Calculated properties

At the hybrid DFT (HSE06) level, the tetragonal NiTa8 (110) surface (space group I4/mmm, #139) (t_film = 13.5 Å) shows a WF of 4.93 eV.